Calculated properties

When CdHgZn6Te8 (space group P3m1) is calculated with HSE06, the calculated direct band gap is 1.295 eV.

When MgTaIr2 (space group P4/mmm) is calculated with r²SCAN, the resistivity–mean free path product in the basal plane is 10.28 10⁻¹⁶ Ω m² and the ρλ figure of merit for c-axis transport is 6.991 10⁻¹⁶ Ω m².

When BeCuAgGeTe₄ (space group I4̄) is calculated with r²SCAN (remark: without LO-TO splitting), the highest phonon wavenumber at q = 0 (without LO–TO splitting) is 436 cm^-1.

We ran HSE06 on Sc₆CoNi₃Zn₂ (space group I4mm) ((001) plane strained biaxially by +1.6%) and found that its DOS within ~0.4 eV of EF is 0.498 states/eV per atom, its E_strained − E_unstrained is 5.102 meV atom⁻¹ and its mean in-plane stress (negative in compression) is 3.066 GPa.

We ran r2SCAN+D3(BJ) on In3GaSe2S2 (space group R3m) and found that its electron effective mass is 0.15 m0.

We ran r²SCAN on Pt₃Cu₂Ge (space group Cmmm) and found that its atomic volume is 13.9 A^3/atom.

We ran PBEsol on Rb₂CaCl₂I₂ (space group I4/mmm) and found that its C13 is 5.65 GPa, its C33 is 27.15 GPa, its C44 is 3.72 GPa, its ν_VRH is 0.293, its polycrystalline longitudinal sound velocity is 2.817 km s⁻¹ and its polycrystalline shear wave velocity is 1.523 km s⁻¹.

When CsClF2 (space group C2/m) is calculated with PBEsol, the electron effective mass is 1.46 m0.